Crystal; Space group; Case; Method; Remark; Result
K1 La1 O6 Sn2; I4̄2m; +1% biaxial strain in the (001) plane; MACE-MPA-0 (machine-learned potential); -; "energy relative to the unstrained cell 2.015 meV/atom; mean in-plane stress, positive in tension 2.330 GPa"
Fe3 Mn1 Ni3 Pt1; Imm2; -0.5% biaxial strain in the (001) plane; PET-OMat-S (machine-learned potential); -; "energy relative to the unstrained cell 0.319 meV/atom; mean in-plane stress, positive in tension -0.840 GPa"
O6 Sr1 Ta2; P3̄1m; +2.4% biaxial strain in the (10-10) plane; r2SCAN; -; "energy relative to the unstrained cell 7.651 meV/atom; mean in-plane stress, positive in tension 3.640 GPa"
Ag1 Bi1 Cu1 K4 Sb1; Cm; +1.5% uniaxial strain along [001], other dimensions held; PET-OMAD-S (machine-learned potential); -; "energy relative to the unstrained cell 0.593 meV/atom; uniaxial stress, positive in tension 0.378 GPa"
Mn1 Ni5; P6̄2m; -0.75% biaxial strain in the (0001) plane; MACE-MPA-0 (machine-learned potential); -; "energy relative to the unstrained cell 1.440 meV/atom; mean in-plane stress, positive in tension -2.811 GPa"
Sr2CdGeN; P21/m; -3% biaxial strain in the (001) plane, other dimensions held; HSE06; doubtful; energy relative to the unstrained cell 17.86 meV/atom
I5 Li1 Na4; R3̄m; +1% biaxial strain in the (11-20) plane; SevenNet-l3i5 (machine-learned potential); -; "energy relative to the unstrained cell 0.575 meV/atom; mean in-plane stress, positive in tension 0.273 GPa"
Au1 Pt2 Sr6; P3̄1m; +1.2% biaxial strain in the (0001) plane; PET-MAD-S 1.6 (machine-learned potential); -; "energy relative to the unstrained cell 1.547 meV/atom; mean in-plane stress, positive in tension 0.521 GPa"
Ga3 In1 Ni4; R3̄m; +4.5% uniaxial strain along [11-20]; PET-OMat-S (machine-learned potential); -; "energy relative to the unstrained cell 8.864 meV/atom; uniaxial stress, positive in tension 4.703 GPa"
Cd2 Mg1 Te3; C2; +1.5% shear strain between [100] and [010]; PBEsol; -; "energy relative to the unstrained cell 0.312 meV/atom; shear stress 0.222 GPa"
Al4 Au1 Ni1 Sr2; Amm2; -3% biaxial strain in the (001) plane; MACE-MPA-0 (machine-learned potential); -; "energy relative to the unstrained cell 20.27 meV/atom; mean in-plane stress, positive in tension -5.020 GPa"
AgZnGaS3; Cm; +1% biaxial strain in the (001) plane; PET-OMAD-S (machine-learned potential); -; "energy relative to the unstrained cell 1.146 meV/atom; mean in-plane stress, positive in tension 0.894 GPa"
Bi1 Ga1 In4 P4; R3m; -3% biaxial strain in the (0001) plane, other dimensions held; GFN1-xTB (tight binding); -; "energy relative to the unstrained cell 22.51 meV/atom; mean in-plane stress, positive in tension -4.585 GPa"
YTa7O19; P-6c2; +1.5% biaxial strain in the (0001) plane, other dimensions held; PET-OMAD-S+D3(BJ) (machine-learned potential); -; "energy relative to the unstrained cell 7.916 meV/atom; mean in-plane stress, positive in tension 6.799 GPa"
SnPb2TeO4Br2; Amm2; +2.4% biaxial strain in the (100) plane, other dimensions held; PET-OMat-S (machine-learned potential); -; "energy relative to the unstrained cell 6.257 meV/atom; mean in-plane stress, positive in tension 1.845 GPa"
paraelectric BaAl₂O₄; -; -1.2% biaxial strain in the (0001) plane; rigid-ion Morse (force field); -; "energy relative to the unstrained cell 2.318 meV/atom; mean in-plane stress, positive in tension -2.139 GPa"
alpha-GeTe; R3m; +1.5% shear strain between [1-100] and [11-20]; r2SCAN; -; "energy relative to the unstrained cell 0.727 meV/atom; shear stress 0.557 GPa"
Ca3GeO5; P-43m; -1.5% biaxial strain in the (001) plane, other dimensions held; PBEsol; -; "energy relative to the unstrained cell 5.042 meV/atom; mean in-plane stress, positive in tension -3.522 GPa"
Ge2N2O; Imm2; +1% biaxial strain in the (100) plane; MACE-MPA-0 (machine-learned potential); -; "energy relative to the unstrained cell 1.432 meV/atom; mean in-plane stress, positive in tension 1.587 GPa"
Co1 Fe4 Ni15; P4/mmm; -1% uniaxial strain along [110]; SevenNet-l3i5 (machine-learned potential); -; "energy relative to the unstrained cell 0.819 meV/atom; uniaxial stress, positive in tension -2.429 GPa"
Ti3Co5Al2; P4/mmm; +2.4% biaxial strain in the (001) plane, other dimensions held; PBEsol; -; "energy relative to the unstrained cell 16.03 meV/atom; mean in-plane stress, positive in tension 8.999 GPa"
Ag3 Ni2 Y3; P6̄2m; -2% biaxial strain in the (0001) plane; r2SCAN; -; "energy relative to the unstrained cell 6.270 meV/atom; mean in-plane stress, positive in tension -2.416 GPa"
Al1 As2 In5 P4; P3m1; +3% biaxial strain in the (11-20) plane; r2SCAN; -; "energy relative to the unstrained cell 18.87 meV/atom; mean in-plane stress, positive in tension 3.805 GPa"
ZnHgSSe; P3m1; -1.5% biaxial strain in the (10-10) plane; Stillinger-Weber (force field); -; "energy relative to the unstrained cell 3.894 meV/atom; mean in-plane stress, positive in tension -1.748 GPa"
Hf1 Se10 Sn4; P3̄m1; +1% biaxial strain in the (0001) plane; CHGNet 0.3.0+D3(BJ) (machine-learned potential); -; "energy relative to the unstrained cell 0.570 meV/atom; mean in-plane stress, positive in tension 0.280 GPa"
Ca2SnO4; Pbam; +3% biaxial strain in the (010) plane, other dimensions held; PBEsol+D3(BJ); -; "energy relative to the unstrained cell 21.62 meV/atom; mean in-plane stress, positive in tension 8.319 GPa"
Cu2AuGaSe4; I-42m; +2% biaxial strain in the (100) plane, other dimensions held; PBEsol; -; "energy relative to the unstrained cell 7.808 meV/atom; mean in-plane stress, positive in tension 2.784 GPa"
Eu1 Rh2; Fd3̄m; -3.6% biaxial strain in the (001) plane, other dimensions held; MACE-MPA-0 (machine-learned potential); -; "energy relative to the unstrained cell 46.27 meV/atom; mean in-plane stress, positive in tension -12.06 GPa"
Sr4Te3; R-3m; -2.4% uniaxial strain along [1-100]; GAM; -; "energy relative to the unstrained cell 2.930 meV/atom; uniaxial stress, positive in tension -0.798 GPa"
Hf3 S1 Se3 Te2; Cm; +1.6% biaxial strain in the (100) plane, other dimensions held; r2SCAN+D3(BJ); -; "energy relative to the unstrained cell 3.684 meV/atom; mean in-plane stress, positive in tension 1.423 GPa"
Al5 Sr2 Zn3; P4̄m2; +1.5% biaxial strain in the (110) plane; PET-OMAD-S (machine-learned potential); -; "energy relative to the unstrained cell 3.064 meV/atom; mean in-plane stress, positive in tension 1.551 GPa"
B6 Nb5; Cmmm; -2.4% biaxial strain in the (100) plane, other dimensions held; PET-OMAD-S (machine-learned potential); -; "energy relative to the unstrained cell 23.51 meV/atom; mean in-plane stress, positive in tension -15.78 GPa"